Calculated properties

Cd2In2Se5 (C2); r2SCAN+rVV10; net moment 0.00 μB/atom